{"formula": "BiSAt", "sg": "P21/m", "xc": "BEEF-vdW", "enthalpy of formation [eV per atom]": -0.53}
{"formula": "Au3Sn2In", "sg": "P-6m2", "xc": "rev-vdW-DF2", "enthalpy of formation [eV per atom]": 0.01}
{"formula": "Fe2AlSi", "sg": "P4/mmm", "xc": "r2SCAN meta-GGA", "enthalpy of formation [eV per atom]": -0.25}
{"formula": "Sr3TaVO8", "sg": "R3m", "xc": "r2SCAN meta-GGA", "enthalpy of formation [eV per atom]": -3.16}